monoclinic Mo2Ni8Pd in C2/m, #12
functional: DFT (r2SCAN)
resistivity × MFP, worst axis: 17.2 ×10⁻¹⁶ Ω m²
current spin polarisation P: -1 %

tetragonal Ca2In8Bi in P4/mmm, #123
functional: DFT (r2SCAN)
resistivity × MFP, worst axis: 15.8 ×10⁻¹⁶ Ω m²

orthorhombic Sc2GaB2 in Cmmm, #65
functional: DFT (r2SCAN)
resistivity × MFP, worst axis: 25.0 ×10⁻¹⁶ Ω m²

tetragonal Ba2Zn3In5 in P-4m2, #115
functional: DFT (r2SCAN)
resistivity × MFP, worst axis: 31.1 ×10⁻¹⁶ Ω m²